Simulation summary

Q: What does GGA-PBE give for the (110) facet of sphalerite-type CdTe (11.7 Å thick film)?
A: The valence band maximum below the vacuum level is 5.27 eV.
Measurements on it find an ionisation energy of 5.78 eV ((110) face, photothreshold).

Q: What does r²SCAN give for the (110) facet of galena (PbS) (14.6 Å thick film) (remark: doubtful: it includes the strain energy of another functional's geometry)?
A: The surface energy per unit area is 0.50 J/m^2.